Calculated properties

Calculations on Cmc21 Zn2PN3(100) on F-43m AlP(110) with r2SCAN+rVV10 with HSE06 band edges yield a valence band offset ΔE_v (positive if lower in AlP) of -1.18 eV and a conduction band offset ΔE_c (positive if lower in AlP) of 0.764 eV.

With r2SCAN+rVV10 with HSE06 band edges, we obtain for tetragonal CuInSe2 (110) covered by orthorhombic Na2S5 (110) a valence band offset ΔE_v (positive if lower in CuInSe2) of -0.868 eV and a conduction band offset ΔE_c (positive if lower in CuInSe2) of 1.17 eV.

Calculations on cubic GaAs (110) covered by cubic SiGe (110) with r2SCAN+rVV10 with HSE06 band edges yield a valence band offset ΔE_v (positive if lower in GaAs) of 0.217 eV and a conduction band offset ΔE_c (positive if lower in GaAs) of -0.0811 eV.

Calculations on triclinic Bi4O7 (010) covered by cubic Si (111) with r2SCAN+rVV10 with HSE06 band edges yield a valence band offset ΔE_v (positive if lower in Bi4O7) of 0.498 eV and a conduction band offset ΔE_c (positive if lower in Bi4O7) of -0.477 eV.

With r2SCAN+rVV10 with HSE06 band edges, we obtain for P-3m1 Hf2N2S(01-11) on P42/mnm TiO2(101), fit 2 a valence band offset ΔE_v (positive if lower in TiO2) of 1.99 eV and a conduction band offset ΔE_c (positive if lower in TiO2) of 0.362 eV.

With r2SCAN+rVV10 with HSE06 band edges, we obtain for Fd-3m C(111) on Fd-3m Ag2MoO4(110) a valence band offset ΔE_v (positive if lower in Ag2MoO4) of 0.585 eV and a conduction band offset ΔE_c (positive if lower in Ag2MoO4) of 2.39 eV.

With r2SCAN+rVV10 with HSE06 band edges, we obtain for Fm-3m Na2Se(111) on P-3m1 SrMg2Bi2(0001) a valence band offset ΔE_v (positive if lower in SrMg2Bi2) of -2.63 eV and a conduction band offset ΔE_c (positive if lower in SrMg2Bi2) of -0.248 eV.

Calculations on cubic K2Se (110) covered by rhombohedral RbHoO2 (10-14) with r2SCAN+rVV10 with HSE06 band edges (remark: 4f levels left out) yield a valence band offset ΔE_v (positive if lower in K2Se) of -0.447 eV and a conduction band offset ΔE_c (positive if lower in K2Se) of 1.66 eV.